Computed values

Crystal	Symmetry	Functional	Shear modulus (Hill average) [GPa]	Young's modulus (Hill average) [GPa]	Poisson's ratio (Hill average)	Longitudinal speed of sound in a polycrystal [km/s]	Transverse speed of sound in a polycrystal [km/s]	Elastic Debye temperature [K]
ZnCaLi2Rb2Se4	C222	MACE-MPA-0+D3(BJ) (machine-learned potential)	12.54	31.81	0.269	3.238	1.821	202.0